DFT results

bare Si(100), with buckled dimers (p(2×2)), surface Si atom (bonded to 3 Si, and to C of the adsorbate; 0.3 Å below the adsorbate-free surface's top heavy atom; one of 4 alike) beside intact adsorbed benzene, coverage 0.85 per nm²
functional: HSE06 ΔSCF on r2SCAN+rVV10 geometries
Si 2p3/2 core-electron binding energy (CEBE) from the adsorbate-free substrate's vacuum level on a scale anchored to one measured line: 104.30 eV
Si 2p3/2 CLS relative to the substrate component: 0.00 eV

bare RuAl(110), Si atom (bonded to 3 H and N) of intact adsorbed SiH3(NEt2), coverage 1.00 per nm²
functional: PBEsol ΔSCF on r2SCAN+rVV10 geometries
remark: its lab check passed, but had no case like this; at best metastable, as a reacted form is lower; the hole is probably overscreened in this small cell; a charge-transfer final state, so the main line may lie higher
Si 2p3/2 XPS peak position on a Fermi-referenced binding-energy scale calibrated with one measured line: 101.22 eV

bare NiSi(010), in the setting Pnma, whose b is the shortest axis, surface Si atom (bonded to 4 Ni and Si, and to O of the adsorbate; 0.2 Å above the adsorbate-free surface's top heavy atom; one of 2 alike) beside reacted H2O2 (split into 2 × OH (on Si)), coverage 0.89 per nm²
functional: PBEsol ΔSCF on r2SCAN+rVV10 geometries
remark: its lab check passed, but had no case like this; the thin slab distorts; the surface is metastable, as it has a lower form; other products may be lower
Si 2p3/2 XPS peak position on a Fermi-referenced binding-energy scale calibrated with one measured line: 99.93 eV
Si 2p3/2 CLS relative to the substrate component: 0.17 eV

bare CoSi2(111) slab whose topmost trilayer is Si–Co–Si, surface Si atom (bonded to H, 3 Co and 3 Si; level with the adsorbate-free surface's top heavy atom) beside reacted SiH3(NMe2) (split into C2H8NSi (on Co and Si) and H (on Co and Si)), at a coverage of 0.91/nm²
functional: PBEsol ΔSCF on r2SCAN+rVV10 geometries
remark: its lab check passed, but had no case like this; other products may be lower
Si 2p3/2 XPS peak position on a Fermi-referenced binding-energy scale calibrated with one measured line: 99.31 eV
Si 2p3/2 CLS relative to the substrate component: -0.27 eV

bare NiAl(110), Si atom (bonded to 2 Cl, and to 2 Ni of the surface) of intact adsorbed SiCl2, coverage 1.08 per nm²
functional: r2SCAN ΔSCF on r2SCAN+rVV10 geometries
remark: its lab check passed, but had no case like this
Si 2p3/2 XPS peak position on a Fermi-referenced binding-energy scale calibrated with one measured line: 100.51 eV

bare (001) surface of C54-TiSi2, surface Si atom (bonded to 2 Si and 4 Ti, and to Si of the adsorbate; 0.1 Å below the adsorbate-free surface's top heavy atom) beside reacted trisilylamine (split into H8NSi3 (on Si and Ti) and H (on Si and Ti)), at a coverage of 0.64/nm²
functional: PBEsol ΔSCF on r2SCAN+rVV10 geometries
remark: its lab check passed, but had no case like this; the thin slab distorts; the surface is metastable, as it has a lower form; other products may be lower
Si 2p3/2 XPS peak position on a Fermi-referenced binding-energy scale calibrated with one measured line: 99.31 eV
Si 2p3/2 CLS relative to the substrate component: 0.16 eV

a-InGaZnO4 (6.9 OH/nm²), Si atom (in Cl5Si2; bonded to 3 Cl and Si) of the adsorbed product of the step O-H* + Si2Cl6 → O-Si(SiCl3)Cl2* + HCl (SiCl3 = trichlorosilyl), at a coverage of 0.86/nm²
functional: HSE06 ΔSCF on r2SCAN+rVV10 geometries
remark: its lab check passed, but had no case like this; one small patch, and a learned potential made the glass; the surface is metastable, as it has a lower form; the product may have lower forms
Si 2p3/2 core-electron binding energy (CEBE) from the adsorbate-free substrate's vacuum level on a scale anchored to one measured line: 108.07 eV

bare Ru(0001), Si atom (in C2H6FSi; bonded to F and 2 C, and to Ru of the surface) of reacted SiMe3F (split into C2H6FSi (on Ru) and CH3 (on Ru)), coverage 0.99 per nm²
functional: r2SCAN ΔSCF on r2SCAN+rVV10 geometries
remark: its lab check passed, but had no case like this; other products may be lower
Si 2p3/2 XPS peak position on a Fermi-referenced binding-energy scale calibrated with one measured line: 100.43 eV

β-Si3N4 (0001) facet functionalized with NH2 at 6.0/nm² and NH at 6.0/nm², Si atom (bonded to 2 F, and to N of the surface) of intact adsorbed SiF2, at a coverage of 0.67/nm²
functional: r2SCAN ΔSCF on r2SCAN+rVV10 geometries
remark: its lab check passed, but had no case like this; at best metastable, as a reacted form is lower
Si 2p3/2 core-electron binding energy (CEBE) from the adsorbate-free substrate's vacuum level on a scale anchored to one measured line: 105.38 eV
Si 2p3/2 CLS relative to the substrate component: 0.71 eV
initial-state Si 2p3/2 chemical shift referenced to the substrate signal: -0.15 eV
final-state contribution to the Si 2p3/2 core-level shift relative to the substrate peak: 0.86 eV

α-cristobalite SiO2(101) with 2.4 OSiMe3 and 2.4 OH per nm², surface Si atom (bonded to O and 2 C, and to O of the adsorbate; 1.3 Å below the adsorbate-free surface's top heavy atom) beside reacted H2O2 (split into CH4O (with CH3 from the slab, with no bond to the surface) and OH (on Si)), coverage 0.61 per nm²
functional: PBEsol ΔSCF on r2SCAN+rVV10 geometries
remark: its lab check passed, but had no case like this; one of several forms of this termination; other products may be lower
Si 2p3/2 core-electron binding energy (CEBE) from the adsorbate-free substrate's vacuum level on a scale anchored to one measured line: 105.80 eV
Si 2p3/2 CLS relative to the substrate component: -1.79 eV

clean α-Al2O3(0001), Si atom (in C3H9OSi; bonded to O and 2 C, and to O of the surface) of reacted SiMe3(OMe) (split into C3H9OSi (on Al and O) and CH3 (on Al)), at a coverage of 0.73/nm²
functional: HSE06 ΔSCF on r2SCAN+rVV10 geometries
remark: its lab check passed, but had no case like this; other products may be lower
Si 2p3/2 core-electron binding energy (CEBE) from the adsorbate-free substrate's vacuum level on a scale anchored to one measured line: 107.27 eV